Simulation summary

compound	space group	system	functional	result
FePdO2	R-3m, No. 166	-	r2SCAN+U	G 65 GPa; Young modulus 172 GPa
calcite LuBO3	R-3c	(10-17) surface	r2SCAN meta-GGA	surface energy per unit area 1.2 J/m²
BaCd2BiSb	Pnma, No. 62	-	rev-vdW-DF2	V/N 32 Å3/atom
Cu3TaTe2Se2	Cmm2	temperature: 300	derived from AMSET without the carriers' screening of phonons (r2SCAN's bands fitted to HSE06's, with spin-orbit coupling), and from the phonons' Boltzmann equation (r2SCAN)	peak n-type ZT at 900 K with the lattice thermal conductivity scaled from 300 K 1.20